Simulation summary

Ru$_2$Ca$_2$BC (space group #99) was studied in SCAN, where its density of states within about 0.4 eV of the Fermi energy equals 0.630 states/eV per atom.
Sn$_3$In$_5$Au$_4$ (space group #121) was studied in LDA, where its density of states within about 0.4 eV of the Fermi energy equals 0.358 states/eV per atom.
Within TASK, In$_3$Ir (space group #63) is found to have a density of states within about 0.4 eV of the Fermi energy of 0.346 states/eV per atom.
Within PBEsol, a Fe-on-Si substitution in HfCo$_2$Si$_2$ (space group #139) (substituted fraction x = 1/10) is found to have a density of states within about 0.4 eV of the Fermi energy of 0.624 states/eV per atom.
Within optB88-vdW, a Hf-on-La substitution (site 1 of 2) in AlLaGe (space group #194) (substituted fraction x = 1/12) is found to have a density of states within about 0.4 eV of the Fermi energy of 0.346 states/eV per atom.
Al$_4$Ni$_2$PtCo (space group #99) was studied in MS-B86bl, where its density of states within about 0.4 eV of the Fermi energy equals 0.406 states/eV per atom, its electron spin polarization in an energy window around E$_F$ equals 8.31 % and its max. atomic spin moment m$_s$ equals 0.687 μ_B.
Within HSE06, InAu$_2$Mg$_3$ (space group #26) is found to have a density of states within about 0.4 eV of the Fermi energy of 0.257 states/eV per atom.
GaZnAg$_6$ (space group #123) was studied in HSE06, where its density of states within about 0.4 eV of the Fermi energy equals 0.248 states/eV per atom.
Within HSE06+D3(BJ), a neutral vacant Te site (site 2 of 5) in La$_2$Te$_5$ (space group #63) (supercell of 28 atoms) is found to have a density of states within about 0.4 eV of the Fermi energy of 0.249 states/eV per atom.
Within PBEsol, Co7Ag5Cu2 (space group P3m1) is found to have a density of states within about 0.4 eV of the Fermi energy of 0.755 states/eV per atom, an electron spin polarization in an energy window around E$_F$ of -56.46 % and a max. atomic spin moment m$_s$ of 1.771 μ_B.
Within r²SCAN+SOC, a neutral Mg antisite on the La site in CuLaMg$_4$ (space group #189) (supercell of 54 atoms) is found to have a density of states within about 0.4 eV of the Fermi energy of 0.576 states/eV per atom.
Within HSE12s, a Ga-on-Sn substitution in BiSn$_4$La$_3$ (space group #140) (substituted fraction x = 1/16) is found to have a density of states within about 0.4 eV of the Fermi energy of 0.468 states/eV per atom.
Ta substituting for Zr in HfZrSbAs (space group P63mc) (1 in 8) was studied in r²SCAN+SOC, where its density of states within about 0.4 eV of the Fermi energy equals 0.286 states/eV per atom.
Within r²SCAN+SOC, CdSn$_2$S$_3$ (space group #139) is found to have a density of states within about 0.4 eV of the Fermi energy of 0.059 states/eV per atom.
Within r²SCAN, AlGa$_2$In$_3$N$_3$As$_3$ (space group #8) is found to have a density of states within about 0.4 eV of the Fermi energy of 0.115 states/eV per atom and an E$_{mix}$ (ref. Ga$_5$AlN$_3$As$_3$ and In$_5$AlN$_3$As$_3$, both P31m) of -92.03 meV/atom.
Within HSE06, Hf substituting for Cu in Pt7Cu (space group Fm-3m) (1 in 4) (remark: doubtful) is found to have a density of states within about 0.4 eV of the Fermi energy of 0.823 states/eV per atom.
PtCoWTi (space group #47) was studied in r²SCAN, where its density of states within about 0.4 eV of the Fermi energy equals 0.823 states/eV per atom.
Pt$_2$LaMg$_2$ (space group #10) was studied in r²SCAN+SOC, where its density of states within about 0.4 eV of the Fermi energy equals 0.501 states/eV per atom.
Within r²SCAN-L, Ir$_4$BaGe$_6$ (space group #121) is found to have a density of states within about 0.4 eV of the Fermi energy of 0.249 states/eV per atom.
Within HSE12, Al$_7$Ni$_5$Pt$_2$ (space group #10) is found to have a density of states within about 0.4 eV of the Fermi energy of 0.254 states/eV per atom.
Mo$_4$WNb$_2$ (space group #42) was studied in AM05, where its density of states within about 0.4 eV of the Fermi energy equals 0.582 states/eV per atom.
Ag$_2$RhSr$_5$ (space group #2) was studied in PBEsol, where its density of states within about 0.4 eV of the Fermi energy equals 0.616 states/eV per atom.
A neutral vacant Zn site in ZnCuPd$_3$ (space group #63) (supercell of 30 atoms) was studied in optPBE-vdW, where its density of states within about 0.4 eV of the Fermi energy equals 0.706 states/eV per atom.
An Au-on-Cu substitution (5-fold site) in Zn$_4$Cu$_3$PdLa$_2$ (space group #115) (substituted fraction x = 1/12) was studied in r²SCAN, where its density of states within about 0.4 eV of the Fermi energy equals 0.636 states/eV per atom.
Within r²SCAN-L, a Mn-on-vanadium substitution in VSrO$_2$H (space group #123) (substituted fraction x = 1/8) is found to have a density of states within about 0.4 eV of the Fermi energy of 0.302 states/eV per atom, an electron spin polarization in an energy window around E$_F$ of 87.79 %, a total spin moment per cell of 17.99 μ_B and a max. atomic spin moment m$_s$ of 3.694 μ_B.
A Cu-on-Si substitution in Ni$_2$HfSi$_2$ (space group #139) (substituted fraction x = 1/10) was studied in r²SCAN-L, where its density of states within about 0.4 eV of the Fermi energy equals 0.604 states/eV per atom.
A Te-on-S substitution (4-fold site) in V$_3$S$_4$ (space group #176) (substituted fraction x = 1/16) was studied in r²SCAN+D3(BJ)-ATM, where its density of states within about 0.4 eV of the Fermi energy equals 0.522 states/eV per atom.
Within LAK, Ni$_2$RhSc$_3$Si$_3$ (space group #38) is found to have a density of states within about 0.4 eV of the Fermi energy of 0.460 states/eV per atom.
Nb3CoSb (space group P21/m) was studied in HSE06, where its density of states within about 0.4 eV of the Fermi energy equals 0.473 states/eV per atom.
GaMg$_2$Y$_3$ (space group #12) was studied in PBEsol, where its density of states within about 0.4 eV of the Fermi energy equals 0.857 states/eV per atom, its Hill shear modulus equals 29.94 GPa, its isotropic Young's modulus in the Voigt–Reuss–Hill (VRH) scheme equals 75.38 GPa, its ν$_{VRH}$ equals 0.259, its polycrystalline longitudinal sound velocity equals 4.613 km/s and its v$_t$ (polycrystal) equals 2.631 km/s.
Within BEEF-vdW, Pt$_2$Ca$_2$SiGe (space group #4) is found to have a density of states within about 0.4 eV of the Fermi energy of 0.318 states/eV per atom and an E$_{mix}$ (ref. CaPtSi and CaPtGe, both P213) of -3.106 meV/atom.
A neutral N interstitial defect in Ti$_5$Si$_3$O (space group #193) (supercell of 36 atoms) was studied in PBEsol, where its density of states within about 0.4 eV of the Fermi energy equals 0.512 states/eV per atom.